Relaxed structures from a DFT study of Ni on Ga's site at the Ga core of the 90° Shockley partial in GaP (F-43m)

They can include metastable forms and reference structures, such as a clean host or a free molecule. Learned potentials proposed many of the starting structures, and made any amorphous part.

The defect in the dipole's cell (Ga287NiP288, charge +2, net moment 1 μB), relaxed in r2SCAN:
576
Lattice="18.8726 -18.9398 0.0166 21.1277 18.9398 -0.0294 0 0 15.4207" pbc="T T T"
Ga 17.305 -12.217 0.008
P 10.559 -9.867 0.016
P 17.275 -9.852 0.007
P 23.925 -9.84 0.004
Ga 19.506 -9.066 0.005
P 19.541 -6.703 0.006
P 26.16 -6.717 0.005
Ga 28.377 -5.959 0.022
Ga 15.09 -5.887 0.006
Ga 21.77 -5.913 0.003
P 28.439 -3.593 0.015
P 15.198 -3.52 0.011
P 21.889 -3.549 0
Ga 17.473 -2.749 0.007
P 3.285 -0.418 0.013
P 17.761 -0.399 0.019
Ga 20.013 0.402 0
P 13.71 2.726 0.007
P 34.085 2.712 -0.001
P 20.314 2.754 -0.002
Ga 22.561 3.557 -0.007
Ga 36.31 3.564 -0.017
P 16.039 5.903 0.002
P 22.676 5.917 -0.004
P 29.43 5.857 0.029
Ga 18.253 6.692 -0.006
Ga 24.918 6.697 -0.001
Ga 31.677 6.678 -0.005
P 11.675 9.064 -0.009
P 18.285 9.053 0.001
P 24.956 9.065 -0.006
Ga 13.885 9.822 0.025
Ga 20.496 9.852 -0.009
Ga 27.194 9.855 0.004
P 20.461 12.216 -0.014
P 27.174 12.231 -0.015
Ga 16.054 12.948 -0.009
Ga 22.675 13.006 -0.02
Ni 13.396 0.521 0.117
Ga 29.413 3.468 0.084
P 13.855 12.166 0.067
Ga 30.661 -2.892 0.222
P 31.265 -0.6 0.745
Ga 11.306 0.712 1.402
P 33.333 -0.6 1.636
P 11.727 -3.437 1.829
P 10.591 2.906 1.829
P 16.331 -16.171 1.93
Ga 18.546 -15.367 1.932
P 18.431 -13.01 1.932
P 25.053 -12.981 1.919
Ga 13.913 -12.256 1.936
Ga 20.645 -12.219 1.93
P 13.909 -9.868 1.933
P 20.614 -9.861 1.93
P 27.226 -9.864 1.926
Ga 9.435 -9.053 1.946
Ga 16.151 -9.065 1.936
Ga 22.827 -9.067 1.931
Ga 29.444 -9.133 1.93
P 29.433 -6.802 1.936
P 9.443 -6.656 1.93
P 16.189 -6.689 1.939
P 22.857 -6.711 1.928
Ga 18.439 -5.912 1.934
Ga 25.073 -5.936 1.928
Ga 11.693 -5.834 1.891
P 4.817 -3.556 1.933
P 25.164 -3.576 1.92
P 18.557 -3.547 1.937
Ga 33.753 -2.922 1.929
Ga 7.055 -2.769 1.945
Ga 20.807 -2.751 1.924
Ga 27.378 -2.823 1.935
Ga 14.047 -2.687 1.9
P 27.702 -0.464 1.864
P 6.686 -0.4 1.917
P 21.114 -0.398 1.905
P 14.289 -0.318 1.916
Ga 4.379 0.412 1.909
Ga 16.621 0.407 1.911
Ga 23.387 0.403 1.856
Ga 37.762 0.411 1.887
P 4.089 2.769 1.911
P 16.981 2.752 1.915
P 23.684 2.754 1.908
Ga 32.839 3.43 1.927
Ga 19.217 3.544 1.917
Ga 25.968 3.515 1.915
Ga 6.255 3.62 1.864
Ga 12.768 3.712 1.889
P 32.794 5.833 1.915
P 19.341 5.905 1.923
P 26.048 5.888 1.921
P 12.777 6.026 1.927
Ga 8.38 6.74 1.886
Ga 14.994 6.73 1.93
Ga 21.566 6.704 1.921
P 14.992 9.068 1.948
P 21.606 9.068 1.921
P 28.33 9.052 1.933
Ga 17.195 9.848 1.929
Ga 23.833 9.857 1.919
P 17.154 12.2 1.928
P 23.806 12.224 1.912
Ga 19.351 13.001 1.915
Ga 26.034 13.014 1.913
P 19.241 15.361 1.901
Ga 21.433 16.166 1.896
P 21.124 18.529 1.895
Ga 31.63 -6.053 2.039
Ga 28.305 6.66 1.96
P 30.49 2.651 2.063
P 31.589 -3.715 2.171
Ga 29.856 0.363 2.372
P 11.046 -0.317 3.638
Ga 26.591 0.38 3.742
Ga 34.304 0.386 3.71
P 12.81 -6.641 3.838
P 28.329 -3.768 3.849
P 21.887 -3.557 3.847
Ga 24.112 -2.769 3.843
Ga 10.676 -2.681 3.805
P 3.334 -0.412 3.843
P 24.381 -0.412 3.813
P 36.605 -0.415 3.754
Ga 1.087 0.406 3.832
Ga 20.005 0.403 3.833
P 34.055 2.735 3.833
P 13.716 2.792 3.84
P 20.316 2.755 3.839
P 7.328 2.904 3.842
Ga 22.568 3.549 3.834
Ga 9.551 3.639 3.783
Ga 36.304 3.552 3.82
P 22.682 5.915 3.843
P 9.474 5.976 3.818
Ga 24.926 6.699 3.845
P 24.967 9.075 3.844
Ga 20.497 9.852 3.849
P 20.461 12.215 3.843
P 27.206 12.263 3.84
Ga 22.674 13.004 3.838
P 22.562 15.367 3.826
Ga 18.129 16.169 3.82
P 19.663 -16.174 3.857
Ga 21.86 -15.368 3.857
P 15.071 -13.025 3.858
P 21.751 -13.017 3.858
Ga 17.302 -12.226 3.857
Ga 23.949 -12.221 3.854
P 10.558 -9.877 3.869
P 17.277 -9.862 3.857
P 23.912 -9.874 3.856
Ga 19.507 -9.074 3.857
Ga 26.119 -9.107 3.851
Ga 12.791 -9.038 3.854
P 26.118 -6.77 3.856
P 19.545 -6.712 3.854
Ga 28.338 -6.087 3.862
Ga 15.071 -5.864 3.857
Ga 21.77 -5.917 3.853
Ga 8.323 -5.837 3.864
P 34.845 -3.62 3.873
P 15.149 -3.481 3.859
P 8.328 -3.419 3.856
Ga 3.644 -2.781 3.854
Ga 17.445 -2.737 3.853
P 17.706 -0.382 3.858
Ga 7.279 0.616 3.875
P 27.068 2.71 3.867
Ga 15.947 3.551 3.855
P 16.041 5.911 3.862
P 29.423 5.85 3.914
Ga 18.257 6.694 3.854
Ga 31.677 6.665 3.852
Ga 11.681 6.753 3.855
P 11.665 9.084 3.86
P 18.286 9.053 3.854
Ga 13.891 9.806 3.884
Ga 27.208 9.873 3.853
P 13.871 12.141 3.924
Ga 16.053 12.962 3.862
Ga 13.42 0.428 3.951
Ga 29.397 3.462 3.981
Ga 30.444 -2.921 4.101
P 29.874 -0.614 4.643
P 27.796 -0.607 5.508
Ga 10.479 0.648 5.63
P 33.426 -0.465 5.686
Ga 23.353 0.414 5.748
Ga 37.738 0.403 5.692
P 21.136 18.539 5.721
P 16.311 -16.177 5.778
Ga 18.535 -15.376 5.783
P 18.423 -13.017 5.787
P 25.052 -12.973 5.793
Ga 13.948 -12.219 5.787
Ga 20.64 -12.227 5.788
P 20.607 -9.868 5.786
P 27.226 -9.855 5.78
P 13.926 -9.845 5.777
Ga 9.437 -9.056 5.798
Ga 16.165 -9.057 5.78
Ga 22.819 -9.075 5.782
Ga 29.441 -9.109 5.807
P 29.433 -6.775 5.811
P 9.445 -6.657 5.795
P 16.2 -6.688 5.772
P 22.845 -6.722 5.782
Ga 25.06 -5.96 5.782
Ga 18.446 -5.91 5.777
Ga 11.701 -5.844 5.783
P 4.813 -3.562 5.779
P 25.13 -3.608 5.779
P 18.566 -3.548 5.766
P 11.746 -3.442 5.783
Ga 27.341 -2.914 5.76
Ga 7.046 -2.773 5.769
Ga 20.814 -2.752 5.77
Ga 33.736 -2.83 5.786
Ga 14.07 -2.682 5.824
P 6.63 -0.403 5.824
P 21.108 -0.398 5.754
Ga 4.354 0.416 5.779
Ga 16.649 0.412 5.824
P 4.087 2.773 5.771
P 17.012 2.76 5.785
P 23.665 2.763 5.769
P 10.568 2.929 5.765
Ga 19.245 3.547 5.773
Ga 25.934 3.542 5.767
Ga 32.923 3.538 5.8
Ga 6.251 3.629 5.811
Ga 12.801 3.658 5.793
P 19.354 5.911 5.779
P 26.037 5.908 5.78
P 32.844 5.904 5.777
P 12.767 5.987 5.783
Ga 8.381 6.746 5.754
Ga 14.987 6.722 5.796
Ga 21.578 6.704 5.773
Ga 28.291 6.685 5.816
P 14.988 9.062 5.811
P 21.612 9.069 5.775
P 28.325 9.067 5.789
Ga 17.197 9.839 5.782
Ga 23.838 9.853 5.773
P 17.162 12.189 5.779
P 23.807 12.222 5.765
Ga 19.354 13.009 5.768
Ga 26.034 13.008 5.765
P 19.243 15.373 5.752
Ga 21.438 16.174 5.752
Ga 31.64 -6.04 5.864
P 31.607 -3.7 5.947
P 30.686 2.7 5.922
P 14.333 -0.322 5.964
Ga 31.285 0.406 6.226
P 9.808 -0.421 7.556
P 24.524 -0.406 7.618
Ga 26.836 0.386 7.575
Ga 34.542 0.372 7.566
P 19.655 -16.175 7.709
Ga 21.853 -15.371 7.72
P 15.076 -13.014 7.718
P 21.755 -13.012 7.713
Ga 17.306 -12.218 7.717
Ga 23.946 -12.185 7.715
P 10.559 -9.869 7.729
P 17.276 -9.851 7.713
P 23.925 -9.838 7.71
Ga 12.801 -9.061 7.709
Ga 19.506 -9.067 7.713
Ga 26.138 -9.063 7.705
P 12.84 -6.68 7.69
P 19.541 -6.703 7.709
P 26.159 -6.712 7.712
Ga 28.377 -5.958 7.732
Ga 8.268 -5.907 7.726
Ga 15.099 -5.905 7.707
Ga 21.769 -5.911 7.709
P 28.438 -3.592 7.725
P 34.84 -3.641 7.7
P 8.189 -3.537 7.725
P 15.222 -3.542 7.699
P 21.888 -3.546 7.702
Ga 3.671 -2.765 7.719
Ga 17.494 -2.755 7.703
Ga 24.119 -2.754 7.698
Ga 10.433 -2.748 7.654
P 3.366 -0.399 7.738
P 17.819 -0.405 7.688
P 36.753 -0.42 7.652
Ga 1.088 0.405 7.696
Ga 20.053 0.405 7.681
P 27.103 2.731 7.671
P 34.086 2.713 7.709
P 7.352 2.81 7.711
P 20.331 2.759 7.702
P 13.833 2.905 7.736
Ga 16.028 3.623 7.723
Ga 22.572 3.56 7.699
Ga 36.313 3.564 7.693
Ga 9.501 3.686 7.715
P 22.681 5.92 7.705
P 29.428 5.857 7.74
P 9.471 6.008 7.686
P 16.082 5.962 7.722
Ga 11.687 6.745 7.715
Ga 18.289 6.729 7.711
Ga 24.921 6.697 7.709
Ga 31.675 6.677 7.707
P 11.674 9.073 7.709
P 18.303 9.081 7.713
P 24.956 9.065 7.706
Ga 13.887 9.827 7.742
Ga 20.512 9.87 7.703
Ga 27.192 9.85 7.717
P 20.472 12.232 7.697
P 27.167 12.224 7.702
Ga 16.056 12.951 7.703
Ga 22.687 13.018 7.694
P 22.581 15.383 7.681
Ga 18.132 16.152 7.684
Ga 7.623 0.458 7.781
Ga 29.411 3.468 7.794
P 13.857 12.17 7.78
Ga 30.66 -2.892 7.932
Ga 13.4 0.611 7.978
P 31.263 -0.599 8.456
Ga 11.207 0.608 9.118
P 33.332 -0.598 9.346
P 11.791 -3.45 9.525
P 16.336 -16.169 9.639
Ga 18.551 -15.367 9.643
P 18.433 -13.009 9.642
P 25.046 -12.971 9.629
Ga 13.914 -12.256 9.647
Ga 20.648 -12.219 9.643
P 13.911 -9.869 9.643
P 20.613 -9.86 9.639
P 27.219 -9.838 9.633
Ga 16.154 -9.068 9.645
Ga 22.826 -9.064 9.64
Ga 29.443 -9.126 9.649
P 29.433 -6.795 9.65
P 16.194 -6.694 9.648
P 22.853 -6.707 9.637
P 9.455 -6.645 9.648
Ga 18.442 -5.914 9.64
Ga 25.07 -5.932 9.636
Ga 11.716 -5.84 9.594
P 25.159 -3.571 9.629
P 18.568 -3.549 9.641
Ga 33.754 -2.92 9.64
Ga 27.374 -2.821 9.644
Ga 14.142 -2.701 9.616
Ga 20.816 -2.749 9.63
P 27.694 -0.461 9.573
P 21.137 -0.395 9.604
Ga 16.85 0.402 9.65
Ga 23.4 0.405 9.56
Ga 37.78 0.413 9.591
P 4.078 2.765 9.627
P 10.572 2.849 9.584
P 17.053 2.764 9.642
P 23.69 2.757 9.618
Ga 32.839 3.43 9.638
Ga 25.972 3.518 9.626
Ga 6.234 3.627 9.622
Ga 19.266 3.56 9.638
Ga 12.736 3.698 9.638
P 32.794 5.833 9.626
P 19.365 5.92 9.637
P 26.051 5.892 9.632
Ga 21.584 6.716 9.635
Ga 8.364 6.772 9.604
P 21.617 9.08 9.633
P 28.335 9.057 9.645
Ga 17.197 9.853 9.642
Ga 23.843 9.868 9.632
P 17.157 12.205 9.639
P 23.817 12.237 9.625
Ga 19.355 13.006 9.627
Ga 26.045 13.034 9.631
P 19.246 15.367 9.611
Ga 21.44 16.171 9.608
P 21.15 18.536 9.597
Ga 9.44 -9.044 9.66
P 4.835 -3.536 9.654
Ga 7.064 -2.7 9.685
P 14.655 -0.385 9.683
Ga 4.466 0.414 9.68
P 12.775 6.017 9.651
Ga 14.994 6.732 9.651
Ga 28.308 6.665 9.672
P 14.993 9.071 9.663
Ga 31.631 -6.049 9.751
P 6.753 -0.334 9.792
P 30.488 2.652 9.773
P 31.589 -3.712 9.882
Ga 29.851 0.364 10.081
P 11.386 -0.372 11.275
Ga 34.307 0.388 11.416
Ga 10.762 -2.658 11.495
P 24.375 -0.408 11.531
P 36.61 -0.413 11.455
Ga 1.098 0.408 11.547
Ga 26.588 0.382 11.456
P 34.057 2.736 11.542
P 13.758 2.767 11.536
P 7.293 2.883 11.549
Ga 36.306 3.553 11.53
Ga 9.47 3.696 11.498
P 9.47 6.023 11.516
Ga 22.676 13.009 11.55
P 22.564 15.371 11.538
Ga 18.13 16.17 11.53
P 19.66 -16.174 11.571
Ga 21.86 -15.372 11.577
P 15.072 -13.023 11.57
P 21.75 -13.017 11.571
Ga 17.304 -12.224 11.569
Ga 23.948 -12.216 11.57
P 10.561 -9.875 11.581
P 17.277 -9.859 11.57
P 23.909 -9.869 11.568
Ga 19.507 -9.071 11.568
Ga 26.114 -9.097 11.565
Ga 12.795 -9.036 11.565
P 26.115 -6.761 11.567
P 19.543 -6.708 11.568
P 12.82 -6.642 11.551
Ga 28.336 -6.082 11.574
Ga 15.083 -5.872 11.576
Ga 21.768 -5.914 11.565
Ga 8.34 -5.789 11.577
P 28.326 -3.763 11.56
P 21.883 -3.553 11.562
P 34.846 -3.618 11.583
P 15.184 -3.5 11.586
P 8.368 -3.369 11.575
Ga 3.645 -2.768 11.569
Ga 24.11 -2.766 11.556
Ga 17.476 -2.74 11.569
P 3.34 -0.403 11.572
P 17.84 -0.396 11.605
Ga 13.598 0.386 11.616
Ga 20.086 0.403 11.566
P 27.068 2.711 11.579
P 20.343 2.76 11.564
Ga 15.963 3.552 11.562
Ga 22.585 3.556 11.553
P 16.052 5.911 11.572
P 22.693 5.922 11.558
P 29.425 5.852 11.626
Ga 18.263 6.699 11.563
Ga 24.934 6.708 11.558
Ga 31.678 6.668 11.563
Ga 11.681 6.756 11.575
P 11.67 9.088 11.574
P 18.29 9.056 11.564
P 24.977 9.084 11.556
Ga 13.892 9.812 11.598
Ga 20.5 9.856 11.56
Ga 27.218 9.89 11.565
P 13.873 12.146 11.636
P 20.463 12.218 11.554
P 27.224 12.282 11.552
Ga 16.054 12.964 11.573
Ga 29.397 3.463 11.692
Ga 30.442 -2.918 11.811
Ga 7.776 0.581 11.787
P 29.871 -0.612 12.353
Ga 10.007 0.61 12.854
P 27.795 -0.605 13.221
P 33.427 -0.465 13.393
Ga 37.73 0.403 13.398
P 10.527 2.854 13.384
P 21.12 18.536 13.423
P 16.309 -16.176 13.49
Ga 18.532 -15.375 13.494
P 18.422 -13.016 13.499
P 25.049 -12.973 13.507
Ga 13.948 -12.216 13.499
Ga 20.64 -12.225 13.497
P 20.606 -9.866 13.498
P 13.926 -9.841 13.492
P 27.223 -9.846 13.491
Ga 16.166 -9.054 13.497
Ga 22.819 -9.074 13.495
Ga 29.44 -9.106 13.516
Ga 9.441 -9.044 13.506
P 29.432 -6.772 13.521
P 16.2 -6.686 13.497
P 22.843 -6.72 13.496
P 9.457 -6.644 13.499
Ga 25.059 -5.959 13.497
Ga 18.446 -5.908 13.496
Ga 11.713 -5.824 13.493
P 4.817 -3.558 13.485
P 25.129 -3.607 13.493
P 18.566 -3.547 13.497
P 11.78 -3.431 13.495
Ga 27.339 -2.913 13.472
Ga 20.814 -2.751 13.493
Ga 33.736 -2.829 13.495
Ga 7.036 -2.712 13.479
Ga 14.1 -2.638 13.531
P 21.122 -0.398 13.508
Ga 4.353 0.409 13.526
Ga 16.688 0.396 13.514
Ga 23.362 0.414 13.482
P 17.011 2.749 13.494
P 4.083 2.77 13.491
P 23.67 2.764 13.49
Ga 19.237 3.546 13.487
Ga 25.938 3.545 13.483
Ga 32.924 3.538 13.51
Ga 6.252 3.625 13.487
Ga 12.738 3.568 13.473
P 12.76 5.927 13.483
P 19.352 5.908 13.49
P 26.04 5.911 13.493
P 32.845 5.905 13.487
Ga 14.966 6.698 13.499
Ga 21.576 6.703 13.485
Ga 28.294 6.69 13.527
Ga 8.375 6.757 13.456
P 14.982 9.044 13.519
P 21.611 9.067 13.485
P 28.33 9.073 13.499
Ga 17.189 9.828 13.492
Ga 23.838 9.855 13.483
P 17.157 12.18 13.49
P 23.809 12.222 13.475
Ga 19.349 13.003 13.478
Ga 26.036 13.017 13.472
P 19.237 15.368 13.462
Ga 21.431 16.171 13.46
Ga 31.639 -6.038 13.574
P 6.564 -0.381 13.565
P 30.687 2.7 13.632
P 31.607 -3.698 13.656
P 14.409 -0.285 13.681
Ga 31.286 0.407 13.934
P 10.023 -0.325 15.112
Ga 10.447 -2.672 15.337
P 24.53 -0.408 15.343
Ga 26.84 0.386 15.292
Ga 34.54 0.372 15.276
Ga 9.513 3.669 15.32
P 19.651 -16.174 15.424
Ga 21.85 -15.367 15.42
P 15.075 -13.014 15.429
P 21.753 -13.01 15.426
Ga 23.948 -12.187 15.42
Ga 12.799 -9.051 15.423
Ga 26.141 -9.07 15.421
P 12.833 -6.668 15.41
Ga 8.278 -5.889 15.423
P 34.837 -3.644 15.409
P 8.209 -3.514 15.41
Ga 3.654 -2.777 15.416
Ga 24.12 -2.755 15.414
P 36.749 -0.421 15.362
Ga 1.038 0.402 15.41
Ga 7.74 0.447 15.415
P 27.105 2.73 15.384
P 7.367 2.796 15.394
Ga 15.91 3.542 15.403
P 9.477 5.995 15.376
Ga 11.691 6.732 15.398
P 22.567 15.37 15.39
Ga 18.129 16.15 15.394
